a Mo vacancy near the interface of amorphous HfO2 on monolayer MoS2, 3.1 Å into the monolayer MoS2 from interface 2, at a site bonded to 6 S
functional: HSE06+D3(BJ)
remark: one site in one model; not converged with the cell's size; a broken-symmetry spin state; this method missed its lab check; includes rebonding
vertical level for charge +4 → +3 above the VBM of monolayer MoS2: 0.24 eV
ΔQ (+4/+3): 11.1 amu^½ Å